Calculated properties

NH₂/NH-terminated amorphous Si₃N₄ (4.3 NH₂/nm², 4.3 NH/nm²), tricarbonyl(2,3-dimethylbutadiene)ruthenium adsorbed on a full inhibitor layer of acetylacetone (enol) (bound by Hacac + NH2* → C5H7O2* + NH3; 3.4 per nm²), in-plane cell area 1.16 nm² by rev-vdW-DF2//r2SCAN+rVV10 (remark: not checked against measurements; one patch of a glass that a learned potential made; the slab has a lower form) → molecular adsorption energy (negative if bound) -0.53 eV
clean W(110) surface, MoCl5 adsorbed on a full inhibitor layer of pyrrole (bound by pyrrole → C4H4N* + ½ H2; 4.7 per nm²), in-plane cell area 1.48 nm² by r2SCAN+rVV10 (remark: not checked against measurements; the adsorbed precursor is ionized, so this holds only at about one per cell) → molecular adsorption energy (negative if bound) -2.49 eV
amorphous Ta2O5 with 4.7 OH per nm², tetrakis(dimethylamido)hafnium adsorbed on a full inhibitor layer of acetylacetone (enol) (bound by Hacac + OH* → C5H7O2* + H2O; 3.1 per nm²), 1.27 nm² cell by rev-vdW-DF2//r2SCAN+rVV10 (remark: not checked against measurements; one patch of a glass that a learned potential made; the slab has a lower form) → molecular adsorption energy (negative if bound) -0.74 eV
clean Mo(110) surface, H2O adsorbed on a full inhibitor layer of butylphosphonic acid (bound by BuPO3H2 → PC4H10O3* + ½ H2; 5.9 per nm²), in-plane cell area 1.54 nm² by optB88-vdW//r2SCAN+rVV10 (remark: r2SCAN+rVV10 missed its lab check on layers' densities and losses; includes a rearrangement of the surface) → molecular adsorption energy (negative if bound) -0.13 eV
amorphous SiO2 with 4.1 OH per nm², HfCl4 adsorbed on a full inhibitor layer of 1,3-dimethylimidazol-2-ylidene (bound by IMe + H* → C5H9N2*; 0.7 per nm²), 1.45 nm² cell by optB88-vdW//r2SCAN+rVV10 (remark: not checked against measurements; includes a rearrangement of the surface; one patch of a glass that a learned potential made; the slab has a lower form) → molecular adsorption energy (negative if bound) -2.23 eV
amorphous Al₂O₃ surface bearing 7.2 OH groups per nm², isopropoxodimethylaluminium adsorbed on a full inhibitor layer of acetylacetone (enol) (bound by Hacac + OH* → C5H7O2* + H2O; 3.6 per nm²), less one molecule per cell,, in-plane cell area 1.11 nm² by optB88-vdW//r2SCAN+rVV10 (remark: not checked against measurements; a better pose may have been missed; one patch of a glass that a learned potential made; the slab has a lower form) → molecular adsorption energy (negative if bound) -1.44 eV
TiN(100) (clean surface), (benzene)(1,3-cyclohexadiene)ruthenium adsorbed on a full inhibitor layer of bis(dimethylamino)dimethylsilane (bound by SiMe2(NMe2)2 → SiC4H12N* + C2H6N*; 1.1 per nm²), less one molecule per cell,, in-plane cell area 1.78 nm² by rev-vdW-DF2//r2SCAN+rVV10 (remark: not checked against measurements) → molecular adsorption energy (negative if bound) -0.79 eV
amorphous MoO₃ with 4.1 OH/nm² (model of the native oxide on Mo), H2 adsorbed on a full inhibitor layer of (dimethylamino)trimethylsilane (bound by SiMe3(NMe2) + H* → SiC3H9* + C2H7N; 2.7 per nm²), in-plane cell area 1.46 nm² by optB88-vdW//r2SCAN+rVV10 (remark: r2SCAN+rVV10 missed its lab check on layers' densities and losses; one patch of a glass that a learned potential made) → molecular adsorption energy (negative if bound) -0.03 eV
clean Ru(0001) surface, (cyclopentadienyl)tris(dimethylamido)hafnium adsorbed on a full inhibitor layer of HCOOH (bound by HCOOH → CHO2* + ½ H2; 7.6 per nm²), less one molecule per cell,, in-plane cell area 1.57 nm² by rev-vdW-DF2//r2SCAN+rVV10 (remark: not checked against measurements) → molecular adsorption energy (negative if bound) -0.88 eV
bare Cu(111), HfCl4 adsorbed on a full inhibitor layer of iodoethane (bound by EtI → C2H5* + I*; 2.7 per nm²), 1.48 nm² cell by rev-vdW-DF2//r2SCAN+rVV10 (remark: not checked against measurements; the inhibitors move aside, over an unknown barrier) → molecular adsorption energy (negative if bound) -0.33 eV
amorphous HfO₂ surface bearing 6.7 OH groups per nm², FC6H4NH2 adsorbed, in-plane cell area 1.19 nm² by HSE06-D3(BJ)//r2SCAN+rVV10 (remark: not checked against measurements; one patch of a glass that a learned potential made) → molecular adsorption energy (negative if bound) -1.54 eV
hydroxylated monoclinic ZrO2(-111), with 4.5 bridging OH per nm², bis(ethylcyclopentadienyl)ruthenium adsorbed on a full inhibitor layer of acetylacetone (enol) (bound by Hacac + OH* → C5H7O2* + H2O; 3.0 per nm²), 1.33 nm² cell by rev-vdW-DF2//r2SCAN+rVV10 (remark: not checked against measurements) → molecular adsorption energy (negative if bound) -0.61 eV